{"compound": "ordered Hg0.75Zn0.25S", "space_group": "Cm", "system": "(010) slab, 6.1 Å thick", "method": "DFT-PBEsol", "ionization energy [eV]": 5.66}